First-principles data

[PET-OMAD-S+D3(BJ) (machine-learned potential)] Rb₂ZnSnTe₄ (I4̄2m, No. 121): bulk modulus K = 24 GPa
[r2SCAN] cubic Mn₃B₇O₁₃Br boracite, two-up, one-down spin sequence: computed energy gap = 2.86 eV
[PBEsol+DMFT] MnCoGe (P63/mmc), -1.5% uniaxial strain along [11-20]: largest paramagnetic-state d-shell local moment at long times = 2.720 Bohr magnetons, maximum short-time (τ = 0) d-shell moment = 3.071 Bohr magnetons
[r2SCAN] BaSrRu₂O₆ (Imm2, No. 44): cell volume per atom = 12.6 Å^3/atom
[PBEsol+D3(BJ)] LaZn₄Ga₂ (Cmmm, No. 65) (remark: doubtful: it includes the strain energy of another functional's geometry): enthalpy of formation = -0.35 eV/atom
[PBEsol+SOC] ZrMnGe (I4/mmm, No. 139): computed energy gap = 0.00 eV
[PET-OMAD-S (machine-learned potential)] Pt₃Cu₄ (R3m, No. 160), +3% biaxial strain parallel to (101̄0): strain-induced change in total energy = 22.41 meV atom⁻¹, mean in-plane stress (negative in compression) = 8.651 GPa
[TPSS] ScP (P63/mmc), started as NiAs type: average DOS within approximately ±0.2 eV of the Fermi level = 0.148 states/eV per atom